Computed values

| Compound | Theory | Remark | Result |
|---|---|---|---|
| Sn0.54In0.29Ge0.17O1.855 glass | r²SCAN+rVV10 | a learned potential made the glass | material density 6.303 g cm⁻³; elastic modulus 107.427 GPa; average cation coordination 5.545; bond length (mean) 2.054 angstrom; formation energy relative to the pure elements -1.752 eV per atom |
| SiAlHfOxNy glass (Si:Al:Hf = 40:31:29, O:N = 50:50) | r²SCAN+rVV10 | a learned potential made the glass | material density 5.22 g cm⁻³ |
| amorphous In63Zn37 oxide | r²SCAN+rVV10 | a learned potential made the glass | material density 6.551 g cm⁻³; elastic modulus 104.742 GPa; average cation coordination 5.123; bond length (mean) 2.112 angstrom; formation energy relative to the pure elements -1.700 eV per atom |
| In0.88Sn0.12O1.56 glass | r²SCAN+rVV10 | a learned potential made the glass | material density 6.798 g cm⁻³; elastic modulus 108.484 GPa; average cation coordination 5.655; bond length (mean) 2.148 angstrom; formation energy relative to the pure elements -1.778 eV per atom |
| As0.24Te0.08Se0.68 glass | r²SCAN+rVV10 | a learned potential made the glass | material density 4.485 g cm⁻³; elastic modulus 15.088 GPa; mean coordination number (MCN) 2.257; bond length (mean) 2.441 angstrom; formation energy relative to the pure elements 0.023 eV per atom |
| Zr0.54Si0.35Hf0.11O2 glass | r²SCAN+rVV10 | a learned potential made the glass | material density 4.85 g cm⁻³ |
| AlSiBaOxNy glass (Al:Si:Ba = 41:32:27, O:N = 81:19) | r²SCAN+rVV10 | a learned potential made the glass | material density 3.73 g cm⁻³ |
| amorphous Si40Al31Hf29 oxynitride with 10% N | r²SCAN+rVV10 | a learned potential made the glass | material density 4.77 g cm⁻³ |
| As0.42Se0.58 glass | r²SCAN+rVV10 | a learned potential made the glass | material density 4.45 g cm⁻³ |
| Ge0.19Sb0.25Se0.56 glass | r²SCAN+rVV10 | a learned potential made the glass | material density 4.919 g cm⁻³; elastic modulus 20.555 GPa; mean coordination number (MCN) 2.683; bond length (mean) 2.551 angstrom; formation energy relative to the pure elements -0.161 eV per atom |
| SiMgOxNy glass (Si:Mg = 64:36, O:N = 66:34) | r²SCAN+rVV10 | a learned potential made the glass | material density 2.774 g cm⁻³; elastic modulus 128.299 GPa; average cation coordination 4.251; bond length (mean) 1.835 angstrom; formation energy relative to the pure elements -2.287 eV per atom |
| Cu0.36Y0.31Zr0.17Co0.16 glass | r2SCAN | a learned potential made the glass | material density 6.474 g cm⁻³; mean coordination number (MCN) 11.853; bond length (mean) 2.997 angstrom; formation energy relative to the pure elements -0.079 eV per atom |
| SiAlBaOxNy glass (Si:Al:Ba = 67:24:9, O:N = 52:48) | r²SCAN+rVV10 | a learned potential made the glass | material density 3.183 g cm⁻³; elastic modulus 137.323 GPa; average cation coordination 4.433; bond length (mean) 1.942 angstrom; formation energy relative to the pure elements -2.101 eV per atom |
| amorphous Co82P18 | r2SCAN | a learned potential made the glass | material density 8.23 g cm⁻³ |
| Ge0.4As0.17Se0.43 glass | r²SCAN+rVV10 | a learned potential made the glass | material density 4.70 g cm⁻³ |
| amorphous Ge27Sb10Se34Te29 | r²SCAN+rVV10 | a learned potential made the glass | material density 5.00 g cm⁻³ |
| amorphous Al51P29Li20 oxide | r²SCAN+rVV10 | a learned potential made the glass | material density 2.656 g cm⁻³; elastic modulus 80.753 GPa; average cation coordination 4.228; bond length (mean) 1.762 angstrom; formation energy relative to the pure elements -2.866 eV per atom |
| Ge0.15Si0.21Te0.56Se0.08 glass | r²SCAN+rVV10 | a learned potential made the glass | material density 4.67 g cm⁻³ |
| amorphous Si94Ge6 oxide | r²SCAN+rVV10 | a learned potential made the glass | material density 2.281 g cm⁻³; elastic modulus 66.927 GPa; average cation coordination 4.010; bond length (mean) 1.628 angstrom; formation energy relative to the pure elements -2.886 eV per atom |
| amorphous Si77Y23 oxynitride with 17% N | r²SCAN+rVV10 | a learned potential made the glass | material density 3.19 g cm⁻³ |
| Ge0.47Te0.19Se0.16S0.18 glass | r²SCAN+rVV10 | a learned potential made the glass | material density 4.600 g cm⁻³; elastic modulus 27.840 GPa; mean coordination number (MCN) 2.947; bond length (mean) 2.502 angstrom; formation energy relative to the pure elements -0.083 eV per atom |
| Ge0.16Te0.2Se0.64 glass | r²SCAN+rVV10 | a learned potential made the glass | material density 4.550 g cm⁻³; elastic modulus 14.491 GPa; mean coordination number (MCN) 2.353; bond length (mean) 2.452 angstrom; formation energy relative to the pure elements -0.051 eV per atom |
| amorphous As16Se48S26Te10 | r²SCAN+rVV10 | a learned potential made the glass | material density 3.962 g cm⁻³; elastic modulus 12.589 GPa; mean coordination number (MCN) 2.184; bond length (mean) 2.366 angstrom; formation energy relative to the pure elements 0.052 eV per atom |
| Co–Fe–Y glass (40 at.% Co, 40 at.% Fe and 20 at.% Y) | r2SCAN | a learned potential made the glass | material density 6.91 g cm⁻³ |
| ZrHfOxNy glass (Zr:Hf = 57:43, O:N = 65:35) | r²SCAN+rVV10 | a learned potential made the glass | material density 7.446 g cm⁻³; elastic modulus 156.511 GPa; average cation coordination 6.063; bond length (mean) 2.144 angstrom; formation energy relative to the pure elements -2.946 eV per atom |
| amorphous As31Si11Se31S27 | r²SCAN+rVV10 | a learned potential made the glass | material density 3.52 g cm⁻³ |
| Zn0.44Ge0.3W0.2In0.06O1.73 glass | r²SCAN+rVV10 | a learned potential made the glass | material density 5.48 g cm⁻³ |
| Ge0.44Te0.5Se0.06 glass | r²SCAN+rVV10 | a learned potential made the glass | material density 5.46 g cm⁻³ |
| Al0.54Ba0.25Si0.16Zr0.05O1.48 glass | r²SCAN+rVV10 | a learned potential made the glass | material density 3.74 g cm⁻³ |
| W0.56Mg0.18B0.26 glass | r2SCAN | a learned potential made the glass | material density 12.651 g cm⁻³; mean coordination number (MCN) 11.673; bond length (mean) 2.716 angstrom; formation energy relative to the pure elements 0.222 eV per atom |
| Al0.32Ge0.07Te0.61O1.84 glass | r²SCAN+rVV10 | a learned potential made the glass | material density 4.75 g cm⁻³ |
| Si0.63Ge0.37O2 glass | r²SCAN+rVV10 | a learned potential made the glass | material density 2.786 g cm⁻³; elastic modulus 61.210 GPa; average cation coordination 4.020; bond length (mean) 1.667 angstrom; formation energy relative to the pure elements -2.505 eV per atom |